First-principles data

N-decorated V_O near the interface between amorphous Al$_{2}$O$_{3}$ and monolayer MoS$_{2}$, at a depth of 1.5 Å in amorphous Al$_{2}$O$_{3}$ from interface 1 by HSE06+D3(BJ) (remark: one site in one model; not checked against measurements) → E$_{b}$(N) at constant q = 0 (vs. free N atom, E$_{b}$ > 0 means bound) 5.93 eV
model 2 of the a-SiO$_{2}$/a-InGaZnO$_{4}$ interface with a nearby O vacancy and added N, at a depth of 0.5 Å in amorphous InGaZnO$_{4}$ from interface 1 by HSE06 (remark: one site in one model; includes a wider rearrangement of the stack; a lower structure may be missing; the passivant doesn't stay bonded at the defect; an unsure charge correction; not checked against measurements) → E$_{b}$(N) at E$_{F}$ = E$_{V}$ of a-InGaZnO$_{4}$ (vs. free N atom, E$_{b}$ > 0 means bound) 6.94 eV
V_Se+N near the a-Al$_{2}$O$_{3}$/1L-WSe$_{2}$ interface, 1.6 Å from interface 1 in monolayer WSe$_{2}$ by HISS (remark: one site in one model; includes a wider rearrangement of the stack; not checked against measurements) → E$_{b}$(N) at constant q = 0 (vs. free N atom, E$_{b}$ > 0 means bound) 6.14 eV, E$_{b}$(N) at constant q = -1 (vs. free N atom, E$_{b}$ > 0 means bound) 6.88 eV, energy to remove the bound N as a free atom, with E$_{F}$ at the VBM of monolayer WSe$_{2}$ 6.14 eV, atomic N binding energy (positive if bound), E$_{F}$ at mid-gap of single-layer WSe$_{2}$ 6.63 eV, E$_{b}$ relative to an isolated N atom (positive if bound), E$_{F}$ at the conduction-band minimum of monolayer WSe$_{2}$ 6.88 eV
O-deficient site (V_O) with added N close to the a-HfO$_{2}$/a-In$_{2}$O$_{3}$ interface, at a depth of 2.4 Å in amorphous In$_{2}$O$_{3}$ from interface 1 by HSE06 (remark: one site in one model; a lower structure may be missing; includes a wider rearrangement of the stack; not checked against measurements) → E$_{b}$(N) at E$_{F}$ = E$_{V}$ of a-In$_{2}$O$_{3}$ (vs. free N atom, E$_{b}$ > 0 means bound) 7.40 eV, binding energy of N relative to a free N atom (positive if bound), Fermi level at midgap of amorphous In$_{2}$O$_{3}$ 4.34 eV
an O vacancy with added N near the interface of amorphous Al2O3 on amorphous InGaZn4O7, 0.2 Å into the amorphous Al2O3 from interface 1 by HSE06 (remark: one site in one model; a nearby site is lower; a lower state of another sort isn't counted; a lower structure may be missing; the passivant doesn't stay bonded at the defect; includes a wider rearrangement of the stack; an unsure charge correction; not checked against measurements) → E$_{b}$(N) at E$_{F}$ = E$_{V}$ of a-InGaZn$_{4}$O$_{7}$ (vs. free N atom, E$_{b}$ > 0 means bound) 5.24 eV
As vacancy with added N near the interface of Al$_{2}$O$_{3}$ on cation-terminated In$_{0.5}$Ga$_{0.5}$As(001), d = 2.0 Å into In$_{0.5}$Ga$_{0.5}$As, measured from interface 1 (Al$_{2}$O$_{3}$ on the upper, cation-terminated (001) face of In$_{0.5}$Ga$_{0.5}$As) by r2SCAN (remark: one site in one model; includes a wider rearrangement of the stack; not checked against measurements) → E$_{b}$(N) at constant q = 0 (vs. free N atom, E$_{b}$ > 0 means bound) 5.47 eV, binding energy with respect to free atomic nitrogen (positive if favorable) for a Fermi level at the In$_{0.5}$Ga$_{0.5}$As valence band edge 5.04 eV, energy cost of removing the bound N as a free atom with E$_{F}$ at mid-gap of In$_{0.5}$Ga$_{0.5}$As 5.14 eV, binding energy with respect to free atomic nitrogen for a Fermi level at the In$_{0.5}$Ga$_{0.5}$As conduction-band edge (positive means favourable) 5.23 eV
O-deficient site (V_O) with added N close to the a-ZrO$_{2}$/a-Al$_{2}$O$_{3}$ interface, at a depth of 0.1 Å in amorphous Al$_{2}$O$_{3}$ from interface 1 by HSE06 (remark: one site in one model; includes a wider rearrangement of the stack; a lower structure may be missing; not checked against measurements) → E$_{b}$(N) at constant q = +2 (vs. free N atom, E$_{b}$ > 0 means bound) 1.94 eV, binding energy of N relative to a free N atom (positive if bound), Fermi level at midgap of amorphous ZrO$_{2}$ 3.34 eV